Calculated properties

Task: estimate the LDA result for SnSc3O in Pm-3m, No. 221.
Answer: E_f -1.79 eV/atom

Task: estimate the LDA result for V4CoTiHf2Ge4 in Amm2, No. 38 (remark: doubtful: it includes the strain energy of another functional's geometry).
Answer: E_f -0.43 eV/atom